Calculated properties

Q: What does MS-PBEl give for a neutral oxygen self-interstitial in VTaO4 (P2/c) (24-atom cell) (remark: doubtful)?
A: The calculated widest DOS gap near the Fermi level EF is 0.324 eV.

Q: What does HSE06 give for a neutral zinc antisite on the indium site in YInZnS3 (Cmcm) (36-atom cell)?
A: The calculated widest DOS gap near the Fermi level EF is 1.125 eV, the calculated HOMO-LUMO gap is 1.125 eV, the total spin moment per cell is 1 Bohr magnetons and the maximum spin magnetic moment on a single atom is 0.458 Bohr magnetons.

Task: estimate the PBEsol result for a neutral vacancy on the lead sublattice (next to 3 Se and 3 Te) in Pb8SSe3Te4 (R-3m) (32-atom cell).
Answer: calculated widest DOS gap near the Fermi level EF 0.377 eV and calculated HOMO-LUMO gap 0.000 eV

Q: What does HSE06 give for InGaZnO4 (IGZO) (R3m)?
A: The calculated widest DOS gap near the Fermi level EF is 3.009 eV and the calculated HOMO-LUMO gap is 3.009 eV.
Experiment gives InGaZnO4 (R-3m) a band gap of 3.5 eV (single crystal).

Task: estimate the HSE06 result for a neutral fluorine self-interstitial in KBrF4 (potassium tetrafluorobromate) (I4/mcm) (24-atom cell).
Answer: calculated widest DOS gap near the Fermi level EF 4.111 eV, calculated HOMO-LUMO gap 0.931 eV, total spin moment per cell 1 Bohr magnetons and maximum spin magnetic moment on a single atom 0.624 Bohr magnetons

Q: What does HSE06 give for titanite-type CaGe2O5 (C2/c)?
A: The calculated widest DOS gap near the Fermi level EF is 4.648 eV and the calculated HOMO-LUMO gap is 4.648 eV.

Task: estimate the HSE06 result for antimony replacing tellurium (site 3 of 3) in Pb5CdSe3Te3 (P3m1) (1 in 12) (remark: doubtful: the k-mesh, or the interpolation on it, may be too coarse).
Answer: calculated widest DOS gap near the Fermi level EF 0.801 eV

Q: What does r2SCAN0 give for a neutral interstitial oxygen atom in Fr2Se3 (Cc) (30-atom cell)?
A: The calculated widest DOS gap near the Fermi level EF is 2.596 eV and the calculated HOMO-LUMO gap is 2.596 eV.

Task: estimate the HSE06 result for oxygen replacing selenium (site 2 of 3) in wurtz-stannite Cu2CdSiSe4 (1 in 16).
Answer: calculated widest DOS gap near the Fermi level EF 1.571 eV and calculated HOMO-LUMO gap 1.571 eV

Q: What does TASK give for oxygen replacing hydrogen in Cs2LiMnH6 (P-3m1) (16.7% O)?
A: The calculated widest DOS gap near the Fermi level EF is 2.114 eV and the calculated HOMO-LUMO gap is 2.114 eV.

Q: What does WC give for a neutral vacancy on the selenium sublattice (next to 2 Bi and 1 In) in Bi2InSe4I (C2/m) (24-atom cell)?
A: The calculated widest DOS gap near the Fermi level EF is 0.818 eV and the calculated HOMO-LUMO gap is 0.818 eV.

Task: estimate the GAM result for Pb2ZrTiO6 (PZT 50/50) (Cm).
Answer: calculated widest DOS gap near the Fermi level EF 2.778 eV and calculated HOMO-LUMO gap 2.778 eV